First-principles data

transition-state theory on RPBE with r2SCAN+rVV10's prefactor run on Fe/Pt(100) (single adatom) (remark: the same calculation in r2SCAN+rVV10 missed its lab check on barriers; the prefactor is assumed, and may be tenfold off) finished: rate per path of exchange with a surface atom (25 °C) = 22000 s⁻¹, rate per path of exchange with a surface atom (100 °C) = 1e+06 s⁻¹, rate per path of exchange with a surface atom (250 °C) = 8.1e+07 s⁻¹, rate per path of exchange with a surface atom (400 °C) = 9.2e+08 s⁻¹
r2SCAN+rVV10 run on Ru_6 on Si(111):CH₃, one CH₃ per outermost Si atom, lowest form found, unreacted with the surface (remark: this method missed its lab check; may include a change of the surface itself; an atom lies within the surface; the lowest form lies wholly beneath the top layer; the flat form isn't level) finished: energy per atom relative to the bulk metal = 0.52 eV, binding energy per atom against free atoms (positive if bound) = 6.15 eV, energy to split into adsorbed clusters of 4 and 2 atoms = 3.09 eV, energy to split into adsorbed clusters of 3 and 3 atoms = 3.73 eV
LAK on r2SCAN geometries run on a-GaZnO (Ga:Zn = 1:1), O atom (bonded to 2 Ga and 1 Zn; 3.18 Å from the defect) at interstitial H (charge +1; as a hydroxyl; nearest metals Ga at 2.4 Å, Zn at 2.5 Å, Ga at 2.6 Å, Zn at 3.1 Å and Zn at 3.1 Å) (remark: such values missed their lab check; a learned potential made the glass; includes a lasting rearrangement of the glass) finished: quadrupole coupling C_Q of ¹⁷O = 5.13 MHz
r2SCAN with HSE06 band edges run on Ga7AlAs8 [F-43m], interstitial P, an ordered alloy, in the growth that favours it most, with chemical potentials relative to the elements of -0.24 eV for P (remark: a lower state may be missing; not checked against measurements) finished: formation energy with Fermi level at valence band top (charge +1) = 2.93 eV, formation energy with Fermi level at valence band top (charge 0) = 3.65 eV, formation energy with Fermi level at valence band top (charge -1) = 4.50 eV, formation energy with Fermi level in mid gap = 3.65 eV
BEEF-vdW on rescaled rev-vdW-DF2 geometries run on atomic C on the Sc-terminated ScSi(010) surface, axes c < a < b, 1.7 C atoms/nm², most stable site (remark: the same calculation in rev-vdW-DF2 missed its lab check on pure metals) finished: adsorption energy (C taken from gaseous CH4 minus 2 H2, negative if exothermic) = 2.62 eV
r2SCAN+rVV10 run on hydroxylated monoclinic HfO₂(-111) with 2.3 terminal and 2.3 bridging OH/nm², reaction O-ZnEt* + H2O → O-Zn(OH)* + C2H6 (co-reactant's ligand exchange; following O-H* + ZnEt2 → O-ZnEt* + C2H6; the grafted Zn is bonded to one O and one OH of the surface), 1.31 nm² cell finished: H-C distance at the transition state (a bond that the reaction forms) = 1.40 Å, Zn-O distance at the transition state (a bond that the reaction forms) = 2.54 Å, O-H distance at the transition state (a bond that the reaction breaks) = 1.27 Å, Zn-C distance at the transition state (a bond that the reaction breaks) = 2.08 Å, lower bound on the transition state's imaginary frequency = 1148 cm-1
r2SCAN on HSE06 geometries run on zircon-type ZrSiO₄, F_O-P_Si associate, charge -1, spin 1/2, about C1 symmetry, nucleus: O with 1 Si at 1.62 Å and 2 Zr at 2.21 to 2.24 Å, 5.65 Å from the atom with the most spin (remark: this charge is never the stable one) finished: net spin on the atom (in its Voronoi cell) = 0.010 electrons
HSE06//r2SCAN+rVV10 run on initially bare tetragonal SrTiO3(001), SrO-ended, after adsorbing 14.9 HCl per nm², removal of one surface atom as SrCl2(g), 1.21 nm² cell (remark: not checked against measurements; a lower structure may exist; a rebuilt layer, which a real surface needn't reach; an upper bound) finished: removal energy (at the easiest site found, with any ligands taken from the surface) = 2.93 eV
optB88-vdW//rev-vdW-DF2 run on decomposition of SiBr₃Cl* into SiBr₃* and Cl* over the Mo/Si-terminated (110) facet of MoSi₂ in its tetragonal phase (remark: the same calculation in rev-vdW-DF2 missed its lab check; the barrier may be too low, as DFT didn't follow the whole path) finished: activation barrier from the adsorbed reactant = 0.40 eV, energy of the transition state relative to the gas-phase reactant = -2.10 eV
PBEsol ΔSCF on r2SCAN+rVV10 geometries run on bare (10-10) β-Si₃N₄, surface N atom (bonded to 3 Si, and to Hf of the adsorbate; 0.2 Å above the adsorbate-free surface's top heavy atom) beside reacted Hf(NMe2)4 (split into C6H17HfN3 (on N and Si), H (on N) and C2H6N (on Si)), coverage 0.76 per nm² (remark: its lab check passed, but had no case like this; other products may be lower) finished: core-level N 1s binding energy (from the vacuum level of the adsorbate-free surface, calibrated to one measured line) = 404.60 eV, core-level N 1s binding-energy shift (relative to the substrate's own line) = 0.94 eV
rev-vdW-DF2 run on Ni(acac)2 adsorbed on Al-terminated Ni2Al3(10-11), acac: acetylacetonate finished: zero-point energy change on adsorption = -0.1 eV, net Bader charge on the adsorbate = -4.54 e, work function change on adsorption (one adsorbate per 1.93 nm²) = -0.70 eV, highest harmonic wavenumber of the adsorbate = 3106 cm-1
DFT-HSE06 run on BN [F-43m, #216], S_N-V_B associate, charge -1, spin 1/2, about C3v symmetry, nucleus: B with 4 N at 1.49 to 1.58 Å, 2.83 Å from the atom with the most spin, mean of 6 alike finished: quadrupole coupling eQVzz/h of ¹¹B = -0.93 MHz, field-gradient asymmetry η = 0.27, net spin on the atom (in its Voronoi cell) = -0.002 electrons, net s spin on the atom (in its PAW sphere) = -0.001 electrons, net p spin on the atom (in its PAW sphere) = -0.003 electrons
harmonic transition-state theory on r2SCAN+rVV10//rev-vdW-DF2 run on the reaction SiHCl3* → SiHCl2* + Cl* on Si-terminated NbSi2(10-12) precovered with 16.3 F per nm², 1.53 nm² cell (remark: the same calculation in rev-vdW-DF2 missed its lab check on clean surfaces' barriers; the layer has a lower arrangement that the search missed; the barrier may be too high, as the path starts above the reactants' lowest state; the surface itself rearranges; the layer rearranges into a higher form than its reference, and a lower one may exist; may include a further rebuilding of the surface) finished: log10 of the reaction probability per collision from the gas (300 °C, if the layer doesn't block it) = -41.0
rev-vdW-DF2 run on Al-terminated NiAl(100) with an adlayer of CO, 1.0 nm² cell finished: work function (5.0 per nm²) = 4.93 eV, mean Bader charge per adsorbate (5.0 per nm²) = -2.60 e, work function (10.0 per nm²) = 5.37 eV, mean Bader charge per adsorbate (10.0 per nm²) = -0.59 e, work function (12.1 per nm²) = 5.38 eV, mean Bader charge per adsorbate (12.1 per nm²) = -0.54 e
HSE06 on r2SCAN geometries run on amorphous InGaZnO_x (In/Ga/Zn molar ratio 3/1/1), O atom (bonded to 2 In and 1 Zn at 1.88 to 2.08 Å), defect-free, quenched sample 5 (remark: such values missed their lab check; a learned potential made the glass) finished: quadrupole coupling C_Q of ¹⁷O = 5.60 MHz
r2SCAN with HSE06 band edges run on Al₂MgO₄ spinel [Fd-3m, #227], Arᵢ, with the pure elements as reservoirs (remark: not converged with the cell's size; a lower state may be missing; not checked against measurements) finished: formation energy with Fermi level in mid gap = 9.00 eV, most stable charge with Fermi level in mid gap = 0.00 e
HISS + transition-state theory with a kT/h prefactor run on As dangling bond, one As, one Ga and one In backbond, near the Al₂O₃/In₀.₅Ga₀.₅As(001) interface with As-terminated In₀.₅Ga₀.₅As, 1.3 Å into the In0.5Ga0.5As from interface 1, the upper As-terminated (001) face of In0.5Ga0.5As against Al2O3, total charge 0, reaction: among the atoms of As-H + HCl, a step that breaks As-H and As-H and forms H-H (remark: one path at one site in one model; a more direct path may be much lower; a lower spin state wasn't relaxed; not checked against measurements) finished: log10 of the zero-point-corrected forward rate per second (at 125 °C) = -12.3, log10 of the zero-point-corrected forward rate per second (at 400 °C) = -1.8, log10 of the zero-point-corrected reverse rate per second (at 125 °C) = 0.5, log10 of the zero-point-corrected reverse rate per second (at 400 °C) = 5.8
harmonic transition-state theory on r2SCAN+rVV10//rev-vdW-DF2 run on the reaction Sc(N(CH3)2)3* → Sc(CH3NCH2)(N(CH3)2)2* + H* on Al/Sc-terminated Al3Sc(111) precovered with 15.3 Al per nm², 2.03 nm² cell (remark: the same calculation in rev-vdW-DF2 missed its lab check on clean surfaces' barriers; the surface itself rearranges; an adsorbed state may be short-lived; the barrier may be far too high, as the path may not begin at the reactant's lowest pose; only an estimate, as no saddle converged; may be too fast, as any rise to the separated fragments isn't counted) finished: log10 of the forward rate constant in s⁻¹ (200 °C) = -0.2, log10 of the forward rate constant in s⁻¹ (300 °C) = 2.0, log10 of the forward rate constant in s⁻¹ (400 °C) = 3.6
r2SCAN+rVV10 run on Ge(001)-2×1 surface without adsorbates, band of the scissor of SiH2 bonded to C and Ge (one mode per cell) at the reacting site after the step SiH3CH3(g) → SiH2CH3* + H* (at the two atoms of one dimer (bare Ge and bare Ge)), 2.6 nm² cell (remark: the product may have lower forms) finished: harmonic wavenumber = 936 cm-1, harmonic wavenumber with D in place of H = 688 cm-1
rev-vdW-DF2 run on the reaction Ru(acac)2(CO)2* + O* → Ru(acac)2(CO)* + CO2* on Ru(0001) precovered with 7.5 O per nm², 1.59 nm² cell, acac: acetylacetonate (remark: this method missed its lab check on clean surfaces' barriers; only an estimate, as no saddle converged) finished: activation barrier from the separately adsorbed reactants = 1.78 eV
RPBE//rev-vdW-DF2 run on reaction Rh(MeCp)(chd)* → Rh(MeCp)* + chd* on Rh(111) precovered with 5.7 NH per nm², 1.57 nm² cell, chd: 1,3-cyclohexadiene (remark: DFT didn't follow the whole path) finished: energy of the transition state relative to the gas-phase reactant = 1.88 eV
DFT-HSE06 run on sinoite (Si₂N₂O), Fe_Si, net spin 4 μB at charge 0 and 5 μB at charge -1 (remark: from an extrapolated curve; such barriers missed their lab check, and real ones can be far lower) finished: classical capture barrier from the configuration-coordinate curves (hole capture at charge -1) = 0.07 eV
r2SCAN+rVV10//rev-vdW-DF2 run on SiH₂Cl adsorbed on Si-terminated CoSi₂(111) precovered with 1.3 iPr-amd per nm², 1.49 nm² cell, iPr-amd: N,N'-diisopropylacetamidinate (remark: the same calculation in rev-vdW-DF2 missed its lab check on clean surfaces; the clean surface's cell may differ in width) finished: change in adsorption energy from the clean surface (positive if weaker) = -0.13 eV
DFT-r2SCAN run on amorphous In-Zn oxide (In:Zn = 1:2), O atom (bonded to 1 In and 3 Zn; 3.04 Å from the defect) at an O vacancy (charge 0; the missing O was bonded to 2 In and 2 Zn; nearest metals In at 1.8 Å, Zn at 1.8 Å, Zn at 2.5 Å, In at 2.7 Å and Zn at 3.1 Å) (remark: such values missed their lab check; a learned potential made the glass) finished: quadrupole coupling C_Q of ¹⁷O = 1.93 MHz, field-gradient asymmetry η = 0.74
DFT-r2SCAN run on Zr replacing Si near the interface of (100)-oriented orthorhombic Hf₀.₅Zr₀.₅O₂ on amorphous SiO₂, 1.1 Å into the amorphous SiO2 from interface 1, at a site bonded to 4 O (remark: one site in one model; a metastable level in HSE06; involves a charge at which the stack's own anions bond to each other; the same calculation in HSE06 missed its lab check) finished: transition level above valence band of orthorhombic Hf0.5Zr0.5O2 (+2/+1) = 0.87 eV
DD-PBE0 on HSE06 geometries run on ZnGaInO₄ [P2/m, #10], W_In-V_Zn associate, Ga and Zn ordered in rows, charge 0, spin 1/2, on the In site with 6 O at a mean 2.19 Å, about C1 symmetry, nucleus: In with 6 O at 2.16 to 2.21 Å, 3.48 Å from the atom with the most spin (remark: sensitive to the k-mesh; rough, as it's sensitive to the k-mesh; the isotropic part lacks core polarization) finished: isotropic ¹¹⁵In hyperfine coupling a = 113 MHz, axial ¹¹⁵In hyperfine coupling b (A∥ = a + 2b) = 1.88 MHz
RPBE run on S/Os(0001) (single adatom) (remark: the same calculation in r2SCAN+rVV10 missed its lab check on barriers) finished: hopping diffusion barrier in the easiest direction = 0.573 eV
rev-vdW-DF2//r2SCAN+rVV10 run on hydroxylated alpha-Al₂O₃ (0001) surface with 15.3 bridging OH groups per square nanometre, reaction (O)2Al(OiPr)* + H2O → (O)2Al(OH)* + iPrOH (co-reactant's ligand exchange; following O-H* + AlMe2(OiPr) → O-AlMe(OiPr)* + CH4 and then O-H* + O-AlMe(OiPr)* → (O)2Al(OiPr)* + CH4; the grafted Al is bonded to two O and one OH of the surface), 1.37 nm² cell (remark: not checked against measurements) finished: adsorption energy before reaction (negative if bound) = -0.71 eV, reaction energy (from the separated reactants to the separated products) = 0.12 eV, reaction energy (from the separated reactants to the adsorbed products, before desorption) = -0.01 eV, desorption energy of the gaseous product = 0.13 eV
r2SCAN+rVV10 run on HfS₂:Br (space group P-3m1) with Br substituting 1.04% of S, [Br_S] = 3.1×10²⁰ cm⁻³, bulk layered crystal, periodic array of neutral dopants, at the undoped r2SCAN+rVV10 lattice, site symmetry 3m (remark: not checked against measurements) finished: mean nearest-neighbor distance of Br = 2.806 Å, displacement of Br from the lattice site = 0.17 Å, mean nearest-neighbor distance of the replaced atom in the undoped host = 2.539 Å
DFT-r2SCAN run on AlAs [F-43m, #216], Al-site Be at a perfect 60° dislocation with Al core, Burgers vector 1/2⟨110⟩, line along ⟨110⟩, glide plane (111), core structure: glide set, with a 5/7 ring and a single period, one defect per 16.1 Å of line (remark: not checked against measurements; includes the potential of a charged line, which depends on the cell) finished: transition level above the bulk valence band (+1/-1, at the core) = 0.61 eV
PBEsol on HSE06 geometries run on wurtzite GaN [P63mc], Mn on Ga's site next to interstitial N, charge -1, spin 2, about Cs symmetry, nucleus: Ga with 4 N at 1.92 to 1.96 Å, 3.19 Å from the atom with the most spin, mean of 2 alike finished: quadrupole coupling eQVzz/h of ⁶⁹Ga = -12.4 MHz, net spin on the atom (in its Voronoi cell) = 0.010 electrons
collision-limit rate theory on r2SCAN-D4//ωB97X-D3(BJ) run on exchange reaction WH₃Br₂(g) + BH₃(g) → WH₄Br(g) + BH₂Br(g) (remark: not checked against measurements; no saddle was found, and the real rate may be far lower; one step's saddle wasn't found in DFT; the pair may be trapped as a complex; strong spin-orbit coupling is left out) finished: log10 of an upper bound on the rate constant in cm³ molecule⁻¹ s⁻¹ (100 °C, high-pressure limit) = -18.1, log10 of an upper bound on the rate constant in cm³ molecule⁻¹ s⁻¹ (200 °C, high-pressure limit) = -16.0, log10 of an upper bound on the rate constant in cm³ molecule⁻¹ s⁻¹ (300 °C, high-pressure limit) = -14.6, log10 of an upper bound on the rate constant in cm³ molecule⁻¹ s⁻¹ (400 °C, high-pressure limit) = -13.6